Calculated properties

crystal  system  method  remark  thermodynamic charge transition level ε(+1/-1) referenced to the GaAs valence band maximum [eV]  CTL (+1/-1) depth below the GaAs CBM [eV]  E(+1/-1) − E_V, with E_V of amorphous Al2O3 [eV]  (+1/-1) charge transition level below the CBM of amorphous Al2O3 [eV]
interstitial H close to the interface of Al2O3 on the As-terminated (001) surface of GaAs  2.4 Å into the GaAs from interface 2, the lower As-terminated (001) face of GaAs against Al2O3, bonded to 1 As at charge +1, bonded to 1 Ga at charge -1  HSE06  one site in one model; its depth differs with its charge; this method missed its lab check  1.08  0.16  4.74  0.70